Simulation summary

- pre-reaction complex for the gas-phase abstraction reaction Ta(CH$_3$O)$_5$ + NH$_2$ → Ta(CH$_3$O)$_4$(HCHO) + NH$_3$, doublet spin state: ωB97X-D3(BJ) r_C–H (bond cleaved in the reaction) 1.11 angstrom, Mayer bond order of the C–H bond broken in the reaction 0.97, d(N–H) for the bond formed by the reaction 3.10 angstrom, N-H Mayer bond order (bond formed by the reaction) 0.00
- SnO$_2$ (P4$_2$/mnm, no. 136), cleavage along the (101) plane, tetragonal rutile structure, split between adjacent oxygen planes spaced 1.03 Å apart: DFT-r2SCAN cleavage stress σ at an opening of 1.4 Å (unrelaxed) 12.0 GPa, cleavage stress σ at an opening of 1.9 Å (unrelaxed) 5.59 GPa, cleavage stress σ at an opening of 2.6 Å (unrelaxed) 1.83 GPa, cleavage stress σ at an opening of 3.6 Å (unrelaxed) 0.39 GPa